HSE06 ΔSCF predicts that an N atom (bonded to 3 Si at 1.70 to 1.76 Å; 2.9 Å from the defect's centre; 6.2 Å into the amorphous Si3N4 from the other interface) at an N vacancy (charge 0; spin moment 1 μB; 6.2 Å into the amorphous Si3N4 from the interface) in a stack of SiO₂/Si₃N₄ interface (remark: atoms' shifts narrowly missed their lab check; one small model of the interface; the mean of any spin-split line) has a N 1s binding energy shift with respect to the same atom without the defect of -0.34 eV.
PBEsol ΔSCF on r2SCAN+rVV10 geometries gives an N atom (bonded to 2 C and Al, and to Ir of the surface; one of 2 alike) of intact adsorbed Al(NMe2)3 on clean Ir(111) (coverage 0.98 per nm²) (remark: not checked against measurements) a core-level N 1s binding-energy shift (relative to N bonded to 2 C and Al in gaseous Al(NMe2)3, after adding the adsorbate-free surface's work function) of 0.54 eV.
LAK ΔSCF on r2SCAN geometries predicts that an N atom (bonded to 1 B at 1.44 Å and 5 Ti at 2.12 to 2.43 Å; bonded to the added B; in the electrode's outer plane) at interstitial B (1.2 Å outside the electrode's outer plane) in a stack of metal-insulator-metal stack of monoclinic (010) ZrO₂ with (001) TiN electrodes and an additional oxygen dose of 5.5 × 10¹⁴ atoms/cm² (remark: atoms' shifts narrowly missed their lab check; one small model of the interface; includes a wider rearrangement of the stack) has a N 1s binding energy shift with respect to the same atom without the defect of 0.95 eV.
r2SCAN ΔSCF on r2SCAN+rVV10 geometries predicts that an N atom (in C8H24N4Ta; bonded to 2 C and Ta; accepting an H bond from O; one of 2 alike) of the adsorbed product of the step O-H* + Ta(NMe2)5 → O-Ta(NMe2)4* + HNMe2 on hydroxylated bixbyite In₂O₃(111) substrate with 3.4 × 10¹⁴ bridging OH groups/cm² (coverage 0.56 per nm²) (remark: not checked against measurements; the product may have lower forms) has a N 1s BE shift, ref. N bonded to 2 C and Ta in gaseous Ta(NMe2)5, averaged over 5 such atoms of -0.55 eV, an initial-state part of the N 1s shift relative to N bonded to 2 C and Ta in gaseous Ta(NMe2)5, a mean over 5 such atoms of 0.29 eV and a final-state effect in the N 1s core-level binding energy shift with respect to N coordinated to 2 C and Ta in gas-phase PDMAT, averaged over 5 such atoms of -0.84 eV.
PBEsol ΔSCF on r2SCAN+rVV10 geometries predicts that an N atom (bonded to 2 C and Hf, and to Cu of the surface; one of 2 alike) of intact adsorbed HfCp(NMe2)3 on bare Cu₂O(111) surface (coverage 0.81 per nm²) (remark: not checked against measurements; another termination may be more stable; the surface is metastable, as it has a lower form; partly dissociated, with a bond stretched by over 18%) has a core-level N 1s binding-energy shift relative to N bonded to 2 C and Hf in gaseous HfCp(NMe2)3, a mean over 3 such atoms of 0.34 eV.
HSE06 ΔSCF on r2SCAN+rVV10 geometries predicts that an N atom (bonded to 2 C and Zr; one of 2 alike) of intact adsorbed Zr(NMe2)4 on dehydrated a-SiO₂ surface carrying free OH groups (1.4 per nm²) alongside strained, exposed Si atoms (coverage 0.69 per nm²) (remark: not checked against measurements; one small patch, and a learned potential made the glass; the surface is metastable, as it has a lower form) has a core-level shift (CLS) of N 1s relative to N with 2 C and one Zr as bonded neighbours in the isolated Zr(NMe2)4 molecule of 1.55 eV.
r2SCAN ΔSCF on r2SCAN+rVV10 geometries gives an N atom (in H3N2; bonded to 2 H and N; accepting an H bond from O, donating an H bond to O) of the adsorbed product of the step OH* + N2H4 → NHNH2* + H2O on hydroxylated rutile SnO₂(110), 4.7 OH_t and 4.7 OH_b per nm² (coverage 0.78 per nm²) (remark: not checked against measurements; the product may have lower forms) a N 1s XPS chemical shift referenced to the N atom bonded to N and 2 H in the free N₂H₄ molecule of -0.26 eV, a N 1s BE shift due to initial-state effects (ref. N bound to 2 H and N in N₂H₄ vapour) of 1.72 eV and a ΔBE_final-state(N 1s) vs. N bonded to 2 H and N in N₂H₄(g) of -1.98 eV.
r2SCAN ΔSCF predicts that an N atom (bonded to 5 Ti at 2.09 to 2.21 Å and 1 Hf at 2.16 Å; 3.0 Å from the defect's centre; in the electrode's outer plane) at F on N's site (in the electrode's outer plane) in a stack of TiN(001)/m-HfO₂(010)/TiN(001) stack (remark: atoms' shifts narrowly missed their lab check; one small model of the interface; the stack has a lower, rebuilt form) has a N 1s binding energy shift with respect to the same atom without the defect of 0.20 eV.